## monoclinic MoS3SeSn (C2/m, monoclinic)
DFT (LDA) results
electronic DOS in a window of about ±0.4 eV centered on the Fermi energy: 0.503 states/eV per atom

## monoclinic CaSc4Se5 (C2/m, monoclinic), Sc-site Hf (site 1 of 2), 1 out of 12
BEEF-vdW results
electronic DOS in a window of about ±0.4 eV centered on the Fermi energy: 0.508 states/eV per atom